At the PET-MAD-S 1.6 (machine-learned potential) level, Ta2W3CN4 [I4/mmm] shows a lowest zone-centre optic mode frequency (negative when imaginary) of -61.03 cm⁻¹.
According to MACE-MPA-0 (machine-learned potential), 2H-Si0.5Ge0.5 (uniaxial strain ∥ [0001]: -2.4%) has a lowest zone-centre optic mode frequency (negative when imaginary) of 91.32 cm⁻¹.
According to r2SCAN, cubic Laves phase lanthanum dialuminide (at p = 3 GPa) has a lowest zone-centre optic mode frequency (negative when imaginary) of 110.9 cm⁻¹.
According to PBEsol, Al3As2P [Cmc21] has a lowest zone-centre optic mode frequency (negative when imaginary) of 74.08 cm⁻¹.
According to Stillinger-Weber (force field), ordered Hg0.2Zn0.8S0.6Se0.4 [Cm] has a lowest zone-centre optic mode frequency (negative when imaginary) of 38.59 cm⁻¹.
According to EAM (force field), NiCo2PtAl2 [P-4m2] (remark: doubtful: it relaxed to a cell whose proportions differ from the given one's by over 8%) has a lowest zone-centre optic mode frequency (negative when imaginary) of -48.70 cm⁻¹.
According to PET-MAD-S 1.6 (machine-learned potential), C15 HfZn2 has a lowest zone-centre optic mode frequency (negative when imaginary) of 97.59 cm⁻¹.
According to GFN1-xTB (tight binding), hcp copper (under biaxial strain of -0.8% in the (0001) plane) has a lowest zone-centre optic mode frequency (negative when imaginary) of 63.56 cm⁻¹.
At the PBEsol level, lead scandium tantalate (Pb2ScTaO6) [P4/mmm] shows a lowest zone-centre optic mode frequency (negative when imaginary) of -133.1 cm⁻¹.
At the SevenNet-0 (machine-learned potential) level, ordered Ga0.4Al0.6As0.8P0.2 [R3m] shows a lowest zone-centre optic mode frequency (negative when imaginary) of 48.31 cm⁻¹.
According to PBEsol, a freestanding sheet of germanium selenide (GeSe) (isotropic in-plane strain of -1.5%) has a lowest zone-centre optic mode frequency (negative when imaginary) of 70.61 cm⁻¹.
At the PET-MAD-S 1.6+D3(BJ) (machine-learned potential) level, indium monosulfide (InS) [P-6m2] (under biaxial strain of -1.5% in the (0001) plane) shows a lowest zone-centre optic mode frequency (negative when imaginary) of 20.89 cm⁻¹.